Simulation summary

According to DFT (r2SCAN), the (010) surface of Mo3GeSi5 (Imm2) (9.6 Å film) has an average nearest-neighbor distance of 2.558 angstrom, a vertical distance between the film's topmost and bottommost nuclei of 8.013 angstrom and a shortest interatomic contact of 2.503 angstrom.

According to hybrid DFT (HSE06), AlCuSTe (010) (No. 9) (11.9 Å thick film) has an average nearest-neighbor distance of 2.352 angstrom, a vertical distance between the film's topmost and bottommost nuclei of 11.05 angstrom and a shortest interatomic contact of 2.247 angstrom.

According to DFT (r2SCAN), Cu3LaGe2 (10-10) (No. 194) (7.1 Å thick film) has an average nearest-neighbor distance of 2.481 angstrom, a vertical distance between the film's topmost and bottommost nuclei of 5.904 angstrom and a shortest interatomic contact of 2.290 angstrom.

At the hybrid DFT (HSE06) level, columbite-type SnO2 (110) (11.0 Å thick film) shows an average nearest-neighbor distance of 2.008 angstrom, a vertical distance between the film's topmost and bottommost nuclei of 9.706 angstrom and a shortest interatomic contact of 1.940 angstrom.

According to hybrid DFT (HSE06), LaRbS2 (11-20) (No. 166) (4.3 Å thick film) has an average nearest-neighbor distance of 2.845 angstrom, a vertical distance between the film's topmost and bottommost nuclei of 2.413 angstrom and a shortest interatomic contact of 2.693 angstrom.

At the DFT (PBEsol) level, the (10-11) surface of CoNi (P-3m1) (4.1 Å film) shows an average nearest-neighbor distance of 2.313 angstrom, a vertical distance between the film's topmost and bottommost nuclei of 3.643 angstrom and a shortest interatomic contact of 2.289 angstrom.

According to hybrid DFT (HSE06), the (100) surface of Li2PbGeSe4 (I-42m) (6.8 Å film) has an average nearest-neighbor distance of 2.490 angstrom, a vertical distance between the film's topmost and bottommost nuclei of 6.436 angstrom and a shortest interatomic contact of 2.330 angstrom.

According to DFT (r2SCAN), In2Hf6N (0001) (No. 164) (15.3 Å thick film) has an average nearest-neighbor distance of 2.425 angstrom, a vertical distance between the film's topmost and bottommost nuclei of 13.08 angstrom and a shortest interatomic contact of 2.203 angstrom.

According to DFT (r2SCAN), FeSc4Te (010) (No. 15) (12.1 Å thick film) has an average nearest-neighbor distance of 2.649 angstrom, a vertical distance between the film's topmost and bottommost nuclei of 10.08 angstrom and a shortest interatomic contact of 2.549 angstrom.

According to hybrid DFT (HSE06), the (11-20) surface of HgZn3Se4 (P3m1) (10.1 Å film) has an average nearest-neighbor distance of 2.452 angstrom, a vertical distance between the film's topmost and bottommost nuclei of 9.049 angstrom and a shortest interatomic contact of 2.374 angstrom.

At the hybrid DFT (HSE06) level, Zn2HgS3 (11-20) (No. 156) (7.8 Å thick film) shows an average nearest-neighbor distance of 2.325 angstrom, a vertical distance between the film's topmost and bottommost nuclei of 6.694 angstrom and a shortest interatomic contact of 2.264 angstrom.

According to hybrid DFT (HSE06), Cd2OS (110) (No. 36) (7.0 Å thick film) has an average nearest-neighbor distance of 2.210 angstrom, a vertical distance between the film's topmost and bottommost nuclei of 6.712 angstrom and a shortest interatomic contact of 2.079 angstrom.

According to DFT (PBEsol), a thin (10-10)-oriented layer of InAg2Ca (film thickness ~8 Å, plane indexed on the ordered lattice, Zn replacing the outermost Ag atoms) has an average nearest-neighbor distance of 2.810 angstrom, a thickness d from the bottommost to the topmost atom of 6.435 angstrom and a nearest-neighbor distance between a substituted site and the rest of the film of 2.733 angstrom.

According to DFT (r2SCAN), IrTiGe (001) (No. 62) (7.3 Å thick film) has an average nearest-neighbor distance of 2.519 angstrom, a vertical distance between the film's topmost and bottommost nuclei of 6.124 angstrom and a shortest interatomic contact of 2.396 angstrom.

At the DFT (r2SCAN) level, cubic Mg2Ge (110) (6.7 Å thick film) shows an average nearest-neighbor distance of 2.717 angstrom, a vertical distance between the film's topmost and bottommost nuclei of 4.706 angstrom and a shortest interatomic contact of 2.681 angstrom.

At the DFT (r2SCAN) level, the (110) surface of Y2PtIn (P4/mmm) (5.0 Å film) shows an average nearest-neighbor distance of 2.885 angstrom, a vertical distance between the film's topmost and bottommost nuclei of 2.575 angstrom and a shortest interatomic contact of 2.768 angstrom.